Simulation summary

With RPBE//rev-vdW-DF2, we obtain for CH3CHCHC* → CH2CHCHC* + H* on Ru/Si-terminated RuSi(110) with the CsCl structure (remark: not checked against measurements) an energy change of the surface reaction, each species adsorbed on its own of 0.66 eV.

Calculations on an In atom (with a share of the trapped electrons; neighbours O at 2.16, 2.17, 2.26 and 2.27 Å; nearest metal In at 2.79 Å; 3.98 Å from the defect) at interstitial H (charge -1; as a hydroxyl; nearest metals Zn at 2.4 Å, Zn at 2.5 Å, In at 2.8 Å, In at 2.9 Å and In at 2.9 Å) in amorphous In-Ga-Zn-O (In:Ga:Zn = 2:2:1) with DFT (r2SCAN) (remark: not checked against measurements; a learned potential made the glass; metals trap two of the electrons, and in HSE06 such forms are almost never as stable as charge +1; includes a lasting rearrangement of the glass; without the cell's charged background, about 0.2 eV higher per unit of positive charge; with the core hole its sign may differ) yield an initial-state chemical shift of the In 1s binding energy from its mean in the defect-free film of 0.12 eV and a defect-induced initial-state shift in the In 1s binding energy of the same atom of -0.20 eV.

With DFT (r2SCAN), we obtain for an added Ir atom in a-Si3N4 (charge 0 e, most stable site in each amorphous cell, cell-averaged) (remark: this method missed its lab check; a learned potential made the glass; the guest binds to a flaw of the glass in some cells) a nearest-neighbour distance from Ir of 2.03 angstrom.

Calculations on rutile TiO2 with 2 Ti replaced by Mg and 4 by Ta in a supercell of 12 formula units (lowest arrangement found, stress-free, space group Cmmm, the ideal rutile cell's axes a ≤ b, single domain at 0 K and fixed strain) with r2SCAN+rVV10 with PBEsol's Born charges and ε∞ (remark: this method missed its lab check; undoped rutile TiO2 comes out much too soft) yield a mean static dielectric constant ε_0 of 117, a static dielectric constant ε_0 in the a direction of 124, a b-axis static dielectric constant of 124 and a c-axis static dielectric constant of 101.

With RPBE, we obtain for an Ga3≡N• dangling bond near the Al2SiO5/GaN(0001) interface (1.1 Å into the GaN from interface 2, the N face, (000-1), of GaN against Al2SiO5, total charge 0, reaction: N• + H2 → N-H + H) (remark: one path at one site in one model; the start was held apart, and is no minimum; the released atom ends up bonded, not free; not checked against measurements) a reaction energy of -0.69 eV.

With DFT (r2SCAN), we obtain for an O atom (bonded to 1 Ga and 2 Zn; 3.36 Å from the defect) at an O vacancy holding one H (charge -1; as H on metal; the missing O was bonded to 4 Zn; nearest metals Zn at 1.4 Å, Zn at 1.6 Å, Zn at 1.8 Å, Zn at 2.2 Å and Zn at 3.6 Å) in amorphous ternary oxide containing gallium and zinc in a mole ratio of 1 to 5 (remark: such values missed their lab check; a learned potential made the glass; metals trap two of the electrons, and in HSE06 such forms are almost never as stable as charge +1) a ¹⁷O quadrupole coupling constant (C_Q) of 4.72 MHz and a η (EFG) of 0.58.

With DFT (r2SCAN), we obtain for a Zn atom (with a share of the trapped electrons; neighbours O at 2.02, 2.04 and 2.13 Å; nearest metal In at 2.61 Å; 1.7 Å from the defect) at an O vacancy holding one H (charge -1; as H on metal; the missing O was bonded to 3 In and 1 Zn; nearest metals Zn at 1.7 Å, In at 2.0 Å, In at 2.3 Å, In at 2.3 Å and Zn at 3.0 Å) in amorphous InGaZnO4 (remark: such values missed their lab check; a learned potential made the glass; it may ionize in a larger cell; metals trap two of the electrons, and in HSE06 such forms are almost never as stable as charge +1; the sign means little, as η is near 1) a C_Q (e²qQ/h) of ⁶⁷Zn of 18.2 MHz and a η (EFG) of 0.99.

Calculations on the reaction Hf(NMe2)4 → C8H23HfN4* + H* (by C-H scission; Hf(NMe2)4 = tetrakis(dimethylamido)hafnium) at a full inhibitor layer of diethyl sulfide (bound by Et2S → C2H5S* + C2H5*; 2.5 per nm²) on bare Ru(0001) (1.57 nm² cell, gas at 10 Pa) with transition-state theory on rev-vdW-DF2//r2SCAN+rVV10 (remark: not checked against measurements; assumes that the H is carried off; the inhibitors move aside, over an unknown barrier; with estimated vibrations) yield a log10 of the site-normalized net reaction rate in s⁻¹ at 150 °C, with competing channels neglected of -11.5, a log10 of the site-normalized net reaction rate in s⁻¹ at 250 °C, with competing channels neglected of -10.6 and a log10 of the site-normalized net reaction rate in s⁻¹ at 350 °C, with competing channels neglected of -9.9.